Calculated properties

Nd2Mo2O7 [I41/a]; r2SCAN+U (remark: 4f levels left out; 4f moments left out); band gap pressure coefficient: -12.4 meV/GPa; calculated band gap volume deformation potential: 2.37 eV; calculated volume deformation potential of the minimum direct band gap: 1.37 eV; logarithmic volume derivative of the magnetic moment: 0.17; inverse volume compressibility: 191 GPa